First-principles data

Formula  Space group  Functional  Si-site V_zz [×10²¹ V/m²]  Si-site field-gradient asymmetry parameter
CeOs2Si2  I4/mmm, no. 139  r²SCAN  2.25  0.00